rev-vdW-DF2 predicts that the reaction MoCp2* + H* → Mo(Cp)* + CpH* on Mo(110) (remark: the saddle is only one stage's, and another may be higher; DFT didn't follow the whole path) has a dTS(Mo-C), breaking bond of 2.88 Å, a C–H distance in the transition state, forming bond of 1.11 Å, a magnitude of the TS imaginary frequency with the slab atoms held fixed of 62 cm^-1, a net Bader charge of the adsorbate at the transition state of -1.01 e and a ZPE(TS) − ZPE(reactant state) of 0.13 eV.